Computed values

| Compound | Theory | Remark | Thermochemical threshold energy at 0 K [eV] |
|---|---|---|---|
| electron-impact ion-pair formation from gas-phase IrI(CO)2 producing IrI(CO)⁻ and CO⁺ | PBE0-D3(BJ)//ωB97X-D3(BJ) | not checked against measurements | 13.41 |